Calculated properties

| Compound | Symmetry | Method | Formation energy [eV per atom] | expt. |
|---|---|---|---|---|
| Sr₂SbTeI₅ | C2/m | r²SCAN+rVV10 | -1.36 | - |
| LuRuCdH₆ | R3m | DFT-PBEsol | -0.31 | - |
| Be2AsN3 | Cmc21 | r²SCANh | -0.70 | - |
| copper aluminum ditelluride (CuAlTe₂) | Pmc2₁ | HSEsol | -0.48 | - |
| HfCu | Pm3̄m | DFT-PBE | -0.10 | - |
| V₃AlB₂ | Pmmn | DFT-r2SCAN | -0.63 | - |
| Rb₂Sn₂O₃ | R3̄m | r²SCAN+U | -1.63 | - |
| Ti₂Ga₂Al₃Ge | C222 | DFT-r2SCAN | -0.43 | - |
| Zn₃Ga₂Te₂O₁₂ | C2 | DFT-r2SCAN | -1.52 | - |
| KPSe₂S | Immm | r²SCAN+rVV10 | -0.66 | - |
| PdRhTe | Pnma | DFT-r2SCAN | -0.30 | - |
| Zr₃Ta₂ReSi₃ | P4/nmm | DFT-PBE | -0.67 | - |
| Cu₆NbVSe₈ | P4̄2m | DFT-r2SCAN | -0.59 | - |
| MnFe₃Co₂ | P3̄m1 | DFT-r2SCAN | -0.10 | - |
| La4Ga9Ge | Amm2 | DFT-r2SCAN | -0.75 | - |
| sodium stannite (Na₂SnO₂) | P2₁2₁2₁ | DFT-r2SCAN | -1.55 | - |
| Cu4BS3 | R-3 | DFT-HSE06 | -0.17 | - |
| AgGa3SiSe2 | R3m | DFT-PBE | -0.16 | - |
| LiSiP | Cmcm | HSEsol | -0.40 | - |
| MoBr3 | R-3 | DFT-r2SCAN | -0.79 | MoBr3 (phase not stated): formation enthalpy -283.7 kJ/mol (298.15 K, equilibrium measurements) |
| KCrP₂S₇ | C2 | DFT-r2SCAN | -0.72 | - |
| V₅OsGe₂ | P4̄m2 | DFT-r2SCAN | -0.45 | - |
| Ba₄Mn₃O₁₀ | Cmce | r²SCAN+U | -2.61 | - |
| praseodymium orthotantalate (PrTaO₄) | C2/c | DFT-PBE | -3.17 | - |